Computed values

Task: estimate the DD-PBE0 on HSE06 geometries result for Y on Zr's site next to a vacancy of O in HfZrO4 (Pc) (polar orthorhombic phase, Hf and Zr in alternate (001) planes, charge 0, spin 1/2, on the O site with 1 Hf and 2 Zr at a mean 2.11 Å, about C1 symmetry, nucleus: O with 2 Hf at 2.08 to 2.16 Å, 1 Zr at 2.13 Å and 1 Y at 3.00 Å, 4.78 Å from the atom with the most spin).
Answer: isotropic part of the ¹⁷O hyperfine tensor -8.07 MHz, ¹⁷O anisotropic HFCC A_aniso (A∥ = A_iso + 2A_aniso) -3.43 MHz, oxygen-17 quadrupole coupling constant (QCC) 1.26 MHz and ∫(ρ↑ − ρ↓) dV over the atom's Voronoi cell 0.042 electrons

Q: What does LAK on r2SCAN geometries give for a Ga atom (bonded to 4 O; to 5 O without the defect; 2.21 Å from the defect) at an O vacancy (charge 0; the missing O was bonded to 1 Ga and 3 Zn; nearest metals Zn at 1.4 Å, Zn at 1.8 Å, Zn at 2.1 Å, Ga at 2.2 Å and Ga at 3.5 Å) in amorphous Ga-Zn mixed oxide with a molar Ga-to-Zn ratio of 1:1 (remark: such values missed their lab check; a learned potential made the glass)?
A: The ⁷¹Ga QCC (C_Q) is 30.6 MHz.

Q: What does r2SCAN give for a Ga atom (bonded to 4 O; 2.84 Å from the defect) at an O vacancy holding one H (charge +1; as H on metal; the missing O was bonded to 2 Ga and 1 Zn; nearest metals Ga at 1.6 Å, Zn at 2.6 Å, Ga at 2.7 Å, Ga at 2.9 Å and Ga at 3.1 Å) in a-In–Ga–Zn–O with cation ratio In:Ga:Zn = 1:2:1 (remark: not checked against measurements; a learned potential made the glass; without the cell's charged background, about 0.2 eV higher per unit of positive charge; with the core hole its sign may differ)?
A: The initial-state chemical shift of the Ga 1s binding energy from its mean in the defect-free film is 0.27 eV and the ΔEB(Ga 1s, initial state) with respect to the same site in the defect-free cell is 0.20 eV.

Q: What does r2SCAN+rVV10 give for polar o-Hf0.75Zr0.25O2 with 6.25% of the cations replaced by Ga and 1.56% of the O sites left vacant as compensation (σ = 0, Hf23Zr7Ga2O63 SQS (one configuration), homogeneous P reversal through Pbcm, O anions traversing the metal planes) (remark: not checked against measurements)?
A: The transition-state energy for polarization switching, relative to the initial polar state is 145.8 meV per formula unit, the energy of the polarization-reversed state with respect to the starting state, for a fixed dopant arrangement is 5.4 meV per formula unit and the ½ΔP on switching, c-axis component is 71.0 μC/cm².

Task: estimate the ωB97M-V with measured sublimation enthalpies and rev-vdW-DF2's formation energy of the solid result for the reaction Cu(hfac)2(g) + 2 Al(CH3)3(g) + 21/2 H2(g) → CuAl(s) + Al(hfac)(CH3)2(g) + CH3CCH(g) + C2H4(g) + 4 CH4(g) + 2 H2O(g) + 6 HF(g) (hfac: hexafluoroacetylacetonate) (remark: this method missed its lab check).
Answer: ΔrH(298 K) -8.00 eV

Task: estimate the RPBE at r2SCAN's lattice result for a hydrogen interstitial defect paired with a fluorine dopant on an oxygen site in rocksalt MgO (charge state 0, C_3v symmetry).
Answer: average distance between the defect H atom and 3 neighboring Mg atoms 1.755 Å and bond length r(F–H) in the defect centre 1.890 Å

Task: estimate the ωB97M-V//ωB97X-D3(BJ) result for the gas-phase dissociative ionization e⁻ + Se(SMe)2 → Se(SMe) + SMe⁺ (rearranged) + 2 e⁻ (remark: not checked against measurements).
Answer: thermodynamic energy threshold E_thr at 0 K 9.95 eV

Task: estimate the r2SCAN+rVV10 result for the reaction O-H* + SiH3Cl → O-SiH3* + HCl (first ligand exchange) on hydroxylated m-HfO2(-111) with 2.3 terminal and 2.3 bridging OH per nm² (slab area 1.31 nm² per cell) (remark: not checked against measurements).
Answer: adsorption energy E_ads of the reactant (negative = exothermic) -1.47 eV and reaction energy at the best site found, after byproduct desorption and relative to the separated reactants -0.44 eV

Q: What does LC-ωPBE-D3(BJ)/SMD//B3LYP-D4 give for the aqueous cleavage of the Sn-N bond of Sn(OH)3-NHSn(OH)3 (a cluster model of the oxidised surface of a nitride of Sn) by H2O2 (keeping its O-O bond) (3 further explicit waters, etchant at 1 mol/L, an alternative to the lowest path found, a path on which the metal first binds the new group) (remark: this method missed its lab check; rough, as a constrained structure stands in for a saddle; the metal has fewer neighbors than in many solids, so may react far more easily than its film; the metal may hold too few waters; ωB97M-V's barriers on metals are below measured ones; forms with a further bridge, which can be much lower, were left out)?
A: The largest free energy barrier at 25 °C measured from the reactants or any preceding minimum is 69.5 kJ mol⁻¹.

Task: estimate the PBEsol ΔSCF on r2SCAN+rVV10 geometries result for an O atom (bonded to H and C; donating an H bond to O) of intact adsorbed tBuCOOH on hydroxylated monoclinic ZrO2(-111) surface (4.5 bridging OH/nm²) (0.75 nm⁻² coverage) (remark: not checked against measurements; at best metastable, as a reacted form is lower).
Answer: core-level O 1s binding-energy shift (relative to O bonded to H and C in gaseous tBuCOOH) -1.73 eV

Q: What does PBEsol on HSE06 geometries give for a germanium dopant on a lanthanum site paired with an aluminum dopant on a lanthanum site in hexagonal La2O3 (P-3m1, No. 164) (charge 0, spin 1/2, about C1 symmetry, nucleus: O with 5 La at 2.46 to 2.87 Å, 2.96 Å from the atom with the most spin) (remark: this charge is never the stable one)?
A: The isotropic part of the ¹⁷O hyperfine tensor is -15.1 MHz, the ¹⁷O anisotropic HFCC A_aniso (A∥ = A_iso + 2A_aniso) is -8.13 MHz, the oxygen-17 quadrupole coupling constant (QCC) is 0.79 MHz and the ∫(ρ↑ − ρ↓) dV over the atom's Voronoi cell is 0.061 electrons.

Task: estimate the ωB97X-D3(BJ) result for the ligand-exchange reaction B(CH3)3(g) + SiH3N(CH3)2(g) → B(CH3)2(N(CH3)2)(g) + SiH3CH3(g).
Answer: S(products) − S(reactants) at 298 K and 1 bar -19.4 J/(mol K) and zero-point vibrational energy contribution to the heat of reaction 5.9 kJ mol⁻¹

Q: What does RPBE on r2SCAN geometries give for one impact of a neutral 25 eV Ar atom on free sheet of graphene (incident along the normal, on a line that passes 0.76 Å from C at the top and 0.86 Å from C at the top, slab at 0 K, at the moment of the greatest force on the projectile) (remark: not checked against measurements; one trajectory, not a mean)?
A: The P.E. w.r.t. the resting slab and a non-interacting projectile is 13.75 eV.

Q: What does ωB97X-D3(BJ) give for the transition state for the oxidative addition reaction Pt(CH2CHCH2)2 + CH3CH2I → Pt(CH2CHCH2)2(C2H5)I in the gas phase (reaction path with spin multiplicity 1)?
A: The magnitude of the imaginary vibrational frequency is 251 cm^-1 and the Σq_Hirshfeld (atoms of reactant 1) is -0.06 e.

Q: What does HSE06-D3//r2SCAN+rVV10 give for Si2Cl6 on the clean wurtzite ZnO(10-10) surface (coverage 0.75 per nm², reacted: split into Si2Cl5 (on O and Zn) and Cl (on Zn), 1 Si-Cl bond opened) (remark: not checked against measurements; other products may be lower)?
A: The energy of reactive adsorption from the gas phase, negative for exothermic adsorption is -4.20 eV.

Q: What does LAK on r2SCAN geometries give for an O atom (bonded to 2 In and 1 Ga; 2.39 Å from the defect) at an O vacancy holding one H (charge -1; as H on metal; the missing O was bonded to 3 In and 1 Ga; nearest metals Ga at 1.5 Å, In at 2.4 Å, In at 2.4 Å, In at 2.5 Å and Ga at 3.6 Å) in amorphous In-Ga mixed oxide with a molar In-to-Ga ratio of 1:1 (remark: such values missed their lab check; a learned potential made the glass; it may ionize in a larger cell; metals trap two of the electrons, and in HSE06 such forms are almost never as stable as charge +1)?
A: The ¹⁷O quadrupolar coupling constant C_Q is 5.08 MHz.

Q: What does PBEsol ΔSCF on HSE06 geometries give for a Si atom (bonded to 4 Si at 2.35 to 2.37 Å; 2.4 Å from the defect's centre; 2.0 Å into the Si0.75Ge0.25 from the interface) at a Si vacancy (charge -1; spin moment 1 μB; 3.4 Å into the Si0.75Ge0.25 from the interface) in a stack of SiO2 on Si0.75Ge0.25(001) strained to Si (remark: atoms' shifts narrowly missed their lab check; one small model of the interface; the alloy is an ordered stand-in; the mean of any spin-split line; atoms move off their sites; a bond of the stack has broken; the defect has rebonded away from its first site; the frozen core made Si's shifts 12% too large in test molecules)?
A: The Si 2p XPS peak shift towards higher binding energy from the mean peak position inside defect-free Si0.75Ge0.25 is -0.59 eV.

Task: estimate the HSE06 on r2SCAN+rVV10 geometries result for orthorhombic antipolar ZrO2 (space group No. 61, Pbca) containing lanthanum on 12.5% of its cation sites and charge-balancing oxygen vacancies on 3.12% of its O sites (+2% biaxial strain relative to the polar phase's (001) plane, lowest-energy orientation for this phase, one Zr28La4O62 SQS cell) (remark: not checked against measurements; the polar phase is strongly distorted).
Answer: ΔE relative to the polar Pca2_1 film -10.3 meV per formula unit

Q: What does r2SCAN+rVV10 give for the etch step *TaCl2 + *Cl → TaCl3(g) (the Ta is an adatom, and takes Cl from the terrace) on Ta(110) with a terrace Cl coverage of 3.3 nm⁻² (1.23 nm^2 surface supercell) (remark: not checked against measurements)?
A: The ΔE_rxn with the product adsorbed in its lowest-energy form found is 0.29 eV.

Task: estimate the HISS result for a vacancy on the nitrogen sublattice paired with a titanium dopant on a silicon site in β-Si3N4 (3-fold Si-coordinated N site, mean distance 1.73 Å, total magnetic moment 1 μB for q = 0 and 0 μB for q = -1) (remark: a lower electronic state was found; such values missed their lab check).
Answer: E(q = 0, Req of q = -1) − E(q = 0, Req of q = 0) 0.99 eV, HR factor, q = 0, starting at the q = -1 geometry 22, ħΩ (charge 0, 0/-1 configuration coordinate) 38 meV, E(q = -1, Req of q = 0) − E(q = -1, Req of q = -1) 1.12 eV, HR factor, q = -1, starting at the q = 0 geometry 21 and ħΩ (charge -1, 0/-1 configuration coordinate) 46 meV

Task: estimate the ωB97X-D3(BJ) result for gaseous triplet CuH(acac)(CH3) (acac: acetylacetonate) (remark: a species has a lower, rearranged form; a species is a high-lying triplet, not what would really form).
Answer: electric dipole moment 3.44 D

Task: estimate the PBE0-D3(BJ)/SMD//B3LYP-D4 result for the aqueous cleavage of the Si-Ge bond of SiH3-GeH3 (a cluster model of SiGe) by NH2O⁻ (3 further explicit waters, etchant at 1 mol/L, associative path) (remark: this method missed its lab check; no saddle was found, so a constrained structure stands in for it).
Answer: G(TS2) − G(separated reactants) for the Si–Ge bond-breaking step at 25 °C 25.7 kJ mol⁻¹

Q: What does HSE06 give for a titanium dopant on a silicon site paired with a chlorine dopant on a carbon site in 4H-SiC (4H polytype, charge +1, spin 1, on the quasi-cubic site of C and the quasi-cubic site of Si, about Cs symmetry, nucleus: Si with 3 C at 1.83 to 1.84 Å and 2 Si at 2.61 to 2.62 Å, 4.14 Å from the atom with the most spin) (remark: the ground state is unsure; the isotropic part lacks core polarization)?
A: The Si-29 contact hyperfine constant is -64.5 MHz and the ²⁹Si anisotropic hyperfine parameter b (with A∥ = a + 2b) is -26.6 MHz.

Task: estimate the LDA result for anatase-phase TiO2 in which 1 B and 1 Ta replace Ti atoms in a cell of 16 formula units (most stable ordering identified (P1), optimized at zero stress, undistorted anatase axes labeled so that a ≤ b, single-domain state at 0 K and fixed strain) (remark: the same calculation in r2SCAN+rVV10 missed its lab check; the cell is polar, so this may be a frozen ferroelectric's response).
Answer: b-axis relative permittivity between −1 and +1 MV/cm 47.2, induced polarization along b at 1 MV/cm (stiffer sense) 4.08 μC/cm², stored energy density U under an electric field of 1 MV/cm in the less polarizable sense along b 2.04 J/cm³, electric-field-induced polarisation under 1 MV/cm in the more polarisable sense of the b axis 4.10 μC/cm² and Wst (1 MV/cm, E ∥ b, softer sense) 2.05 J/cm³